Crystal  Space group  System  Method  Remark  Lowest optical phonon frequency at Γ (imaginary shown as negative) [1/cm]
ZnSnPAs  I2_12_12_1, no. 24  -  PET-MAD-S 1.6 (machine-learned potential)  -  78.80
Ag2Ge2O3  R-3m, no. 166  at 4.5 GPa  PET-OMAD-S (machine-learned potential)  -  -150.0
Ti2TaAg3  P4/mmm, no. 123  -  SevenNet-l3i5 (machine-learned potential)  -  56.22
BVSi2  R3m  -  MACE-MPA-0 (machine-learned potential)  -  167.6
hcp gold  P6_3/mmc, no. 194  -  PBE+D4  -  44.19
Ga3AlN2Sb2  Cmm2, no. 35  -  MACE-MPA-0 (machine-learned potential)  doubtful: it relaxed to a cell whose proportions differ from the given one's by over 8%  -46.68
4H-germanium  -  +2% (0001) biaxial strain, out-of-plane dimension fixed  r²SCAN  -  51.41
lithium oxide (Li2O)  Pn-3m, no. 224  -  SevenNet-0 (machine-learned potential)  -  -76.78